| formula | space group | system | theory | density of states within about 0.4 eV of the Fermi level [states/eV per atom] |
|---|---|---|---|---|
| Ca4Pd2N | I4/mmm | fluorine substitutional on nitrogen, 1 in 5 | r²SCAN+rVV10 | 0.443 |